First-principles data

GGA-PBEsol gives a single Pd adatom on 4H-SiC(0001), with one H on each top Si atom (including any reaction with the surface) (remark: the same calculation in r2SCAN+rVV10 missed its lab check; it reacts with the surface, and a lower structure may well be missing) an E_bind vs. free atom (> 0 if bound) of 3.04 eV.

B2GP-PLYP-D3(BJ)//ωB97X-D3(BJ) gives the gas-phase dissociative electron attachment e⁻ + La(NMe2)2(OH) → La(NMe2)(OH) + NMe2⁻ (remark: not checked against measurements) an E_th (thermochemical, 0 K) of 2.92 eV.

HSE gives a N dopant on an O site next to an Al dopant on a Zr site (NO–AlZr) in monoclinic zirconium oxide (charge +3, spin 1/2, on the O site with 3 Zr at a mean 2.09 Å, about C1 symmetry, nucleus: Al with 4 O at 1.81 to 1.89 Å and 1 N at 1.92 Å, part of the defect, 1.92 Å from the atom with the most spin) a quadrupole coupling constant C_Q(²⁷Al) of 11.1 MHz, an asymmetry of the EFG tensor of 0.73, a Voronoi spin population of the atom of 0.011 electrons, an atomic s spin population ρ_s (PAW sphere) of 0.002 electrons, a p-orbital spin population in the atom's PAW sphere of 0.004 electrons and an integrated d spin density inside the atomic PAW sphere of 0.004 electrons.

BEEF-vdW on rev-vdW-DF2 geometries predicts that an ordered monolayer of the thiol C8H18S (R-SH → RS* + ½ H2, R = octyl) on bare Cu(110) (remark: not checked against measurements; without the metal adatoms that real thiolates bind; a thicker slab binds a little more weakly; a small difference, which magnifies errors) has a ΔE per added molecule (3.72 → 4.46 molecules/nm², ΔE < 0 favorable) of -1.1 eV and a ΔE per added molecule (4.46 → 5.58 molecules/nm², ΔE < 0 favorable) of -1.6 eV.

r2SCAN on r2SCAN+rVV10 geometries predicts that an F atom (bonded to C, and to Hf of the surface) of intact adsorbed CH2F2 on hydroxylated monoclinic HfO2(-111), with 2.3 terminal OH and 2.3 bridging OH per nm² (coverage 0.76 per nm²) has an atoms-in-molecules (AIM) charge on F in the ground state of -0.68 e, an atoms-in-molecules (AIM) charge on F with the core vacancy present and its charge counted of 0.03 e and a Bader electron gain ΔN of the adsorbate in response to core ionization (overestimates the transferred charge) of 0.10.

r²SCAN predicts that α-Ga2O3 (R-3c) with Ta at 3.12% of the Ga positions and a dopant density of 1.3 × 10²¹ /cm³ (neutral-dopant supercell, cell held at the pristine r2SCAN lattice, point symmetry 1 at the site, spin-orbit coupling omitted) (remark: the same calculation in HSE06 missed its lab check; another form is close in energy, and other methods may prefer it) has a calculated shift in band-gap energy when the undoped host is given as many electrons, balanced by a uniform positive background charge of -0.018 eV, an electron optical effective mass (undoped host, same electron concentration, jellium background) of 0.437 mₑ and an intraband plasma frequency of the pure host at equal electron doping with a homogeneous neutralizing background of 2.02 eV.

r²SCAN predicts that an H atom (of a hydroxyl; nearest O at 0.987 and 1.90 Å; its O has Zn at 2.07 Å (which has 4 O), Zn at 2.07 Å (4 O), Zn at 2.07 Å (4 O)) at interstitial H (charge +1; as a hydroxyl; nearest metals Zn at 2.3 Å, Zn at 2.3 Å, Zn at 2.6 Å, Zn at 2.9 Å and In at 3.0 Å) in amorphous In-Zn oxide (In:Zn = 1:1) (remark: such values missed their lab check, which had only other elements; a learned potential made the glass) has a C_Q(²H) of 0.230 MHz and an asymmetry η_Q of the quadrupole coupling tensor of 0.08.

r2SCAN+rVV10 gives a single O adatom on the Al(110) surface (remark: this method missed its lab check on barriers) an E_d (hopping, easiest direction) of 0.942 eV.